ωB97M-V//r2SCAN+rVV10 run on hydroxylated monoclinic HfO2(-111), with 2.3 terminal OH and 2.3 bridging OH per nm², reaction [C6H6N]* + Ru(EtCp)2 → EtCp* + [C6H6N]Ru(EtCp) (Ru(EtCp)2 = bis(ethylcyclopentadienyl)ruthenium) at a full inhibitor layer of aniline (bound by aniline + OH* → C6H6N* + H2O; 4.6 per nm²), less one molecule per cell,, 1.31 nm² cell (remark: not checked against measurements; from a constrained structure, not a true saddle) finished: transition-state energy (relative to the separated reactants) = 5.62 eV, activation barrier (from the adsorbed state) = 6.57 eV
HSE06-D3(BJ)//r2SCAN+rVV10 run on amorphous Al2O3 with 7.2 OH per 100 Å² of surface, reaction Mo(CO)6 → Mo(CO)5* + CO at a full inhibitor layer of trimethoxy(phenyl)silane (bound by SiPh(OMe)3 + H* → SiC8H11O2* + CH4O; 1.8 per nm²), 1.11 nm² cell (remark: not checked against measurements; one patch of a glass that a learned potential made; the slab has a lower form) finished: transition-state energy (relative to the separated reactants) = 1.35 eV, activation barrier (from the adsorbed state) = 1.96 eV, reaction energy (from the separated reactants to the adsorbed products) = 1.31 eV, reaction energy (from the separated reactants to the separated products) = 0.82 eV
r2SCAN+rVV10 run on clean TiN(100) surface, reaction [C6H6N]* + Mo(MeCp)(CO)2(NO) → [C6H6N]Mo(MeCp)(CO)(NO)* + CO (Mo(MeCp)(CO)2(NO) = dicarbonyl(methylcyclopentadienyl)(nitrosyl)molybdenum) at a full inhibitor layer of aniline (bound by aniline → C6H6N* + ½ H2; 4.5 per nm²), less one molecule per cell,, 1.78 nm² cell (remark: not checked against measurements; from a constrained structure, not a true saddle) finished: transition-state energy (relative to the separated reactants) = 0.80 eV
rev-vdW-DF2//r2SCAN+rVV10 run on bare Ru(0001), reaction Hf(MeCp)2Me2 → C14H19Hf* + H* (by C-H scission; Hf(MeCp)2Me2 = dimethylbis(methylcyclopentadienyl)hafnium), 1.57 nm² cell (remark: r2SCAN+rVV10 missed its lab check on barriers; a higher saddle may lie on the way; a lower path may exist) finished: transition-state energy (relative to the separated reactants) = -2.10 eV
HSE06-D3(BJ)//r2SCAN+rVV10 run on amorphous SiO2 with 4.1 OH per 100 Å² of surface, reaction [C8H18O3P]* + Ru(tmm)(CO)3 → [C8H18O3P]Ru(tmm)(CO)2* + CO (Ru(tmm)(CO)3 = tricarbonyl(trimethylenemethane)ruthenium) at a full inhibitor layer of octylphosphonic acid (bound by OctPO3H2 + OH* → PC8H18O3* + H2O; 4.1 per nm²), 1.45 nm² cell (remark: not checked against measurements; from a constrained structure, not a true saddle; one patch of a glass that a learned potential made; the slab has a lower form) finished: transition-state energy (relative to the separated reactants) = 4.13 eV, activation barrier (from the adsorbed state) = 4.68 eV
r2SCAN+rVV10 run on amorphous Si3N4 with 4.3 NH2 and 4.3 NH per nm², reaction N-H* + SiCl4 → N-SiCl3* + HCl, 1.16 nm² cell (remark: this method missed its lab check on barriers; a lower path may exist; an adduct forms first, over the path's highest saddle; its edge-sharing tetrahedra may be unusually reactive; one patch of a glass that a learned potential made; the slab has a lower form) finished: transition-state energy (relative to the separated reactants, after an earlier step) = -0.38 eV, transition-state energy of an earlier step on adsorption (relative to the separated reactants) = -0.22 eV
optB88-vdW//r2SCAN+rVV10 run on pristine W(110), reaction Hf(NMe2)4 → Hf(NMe2)3* + NMe2* (Hf(NMe2)4 = tetrakis(dimethylamido)hafnium) at a full inhibitor layer of (dimethylamino)dimethyl(3,3,3-trifluoropropyl)silane (bound by SiMe2(C2H4CF3)(NMe2) → SiC6H13NF3* + CH3*; 1.3 per nm²), 1.48 nm² cell (remark: not checked against measurements; an unconfirmed saddle; the inhibitors move aside, over an unknown barrier) finished: transition-state energy (relative to the separated reactants) = -0.25 eV, activation barrier (from the adsorbed state) = 1.13 eV, shift of the transition-state energy by the inhibitor (inhibited less uninhibited surface, each at its best site) = 2.71 eV
RPBE//r2SCAN+rVV10 run on pristine Cu(111), reaction C4H9S* + H2 → Et2S + H* at a full inhibitor layer of diethyl sulfide (bound by Et2S → C4H9S* + ½ H2; 2.7 per nm²), 1.48 nm² cell (remark: r2SCAN+rVV10 missed its lab check on layers' densities and losses) finished: transition-state energy (relative to the separated reactants) = 0.92 eV, largest barrier from a minimum on the path itself = 0.70 eV, reaction energy (from the separated reactants to the adsorbed products) = -0.79 eV